DFT results

With PBEsol, we obtain for Al1 Ga2 In1 O6 [No. 148] ((0001) plane strained biaxially by +1.5%, remaining dimensions unchanged) a strain energy of 7.510 meV atom⁻¹ and an average in-plane normal stress (+ tensile, − compressive) of 7.352 GPa.
Calculations on Cu4TiTe4 [I-42m] (+0.75% uniaxial strain along [110]) with LDA yield a strain energy of 0.337 meV atom⁻¹ and a uniaxial stress (tension positive) of 0.631 GPa.
With MACE-MPA-0 (machine-learned potential), we obtain for Co2 Nb1 Ti8 V1 [No. 139] (+2% (001) biaxial strain) a strain energy of 5.026 meV atom⁻¹ and an average in-plane normal stress (+ tensile, − compressive) of 2.562 GPa.
Calculations on zincblende BeSe [No. 216] (+2.4% (111) biaxial strain) with PBEsol yield a strain energy of 9.692 meV atom⁻¹ and an average in-plane normal stress (+ tensile, − compressive) of 4.179 GPa.
With GFN1-xTB (tight binding), we obtain for Ga2 In1 P3 [No. 36] (+2.4% (100) biaxial strain) a strain energy of 11.67 meV atom⁻¹ and an average in-plane normal stress (+ tensile, − compressive) of 3.268 GPa.
With r2SCAN, we obtain for Li1 O1 [No. 136] (ε_[100] = -0.8%, uniaxial) a strain energy of -0.012 meV atom⁻¹ and a uniaxial stress (tension positive) of 0.044 GPa.
Calculations on r-BN [No. 160] (ε_[11-20] = -1%, uniaxial) with LDA yield a strain energy of 2.372 meV atom⁻¹ and a uniaxial stress (tension positive) of -9.001 GPa.
With PBEsol, we obtain for Ba1 Cu2 Ge1 S4 [No. 152] (+0.8% (0001) biaxial strain) a strain energy of 0.942 meV atom⁻¹ and an average in-plane normal stress (+ tensile, − compressive) of 0.892 GPa.
With PET-OMAD-S (machine-learned potential), we obtain for SnPbGe4 [Imm2] (+6.75% shear strain between [010] and [100]) a strain energy of 5.290 meV atom⁻¹ and a τ_shear of 0.930 GPa.
Calculations on Ag1 Bi1 O1 Se1 [No. 129] ((110) plane strained biaxially by +3%, remaining dimensions unchanged) with PBEsol yield a strain energy of 17.86 meV atom⁻¹ and an average in-plane normal stress (+ tensile, − compressive) of 4.756 GPa.
With OFR2, we obtain for Al3 As2 B2 P3 [No. 160] (+1.5% (0001) biaxial strain) a strain energy of 4.713 meV atom⁻¹ and an average in-plane normal stress (+ tensile, − compressive) of 2.819 GPa.
With r2SCAN, we obtain for In1 N3 Sc2 [No. 71] (-1.6% (010) biaxial strain) a strain energy of 8.070 meV atom⁻¹ and an average in-plane normal stress (+ tensile, − compressive) of -6.775 GPa.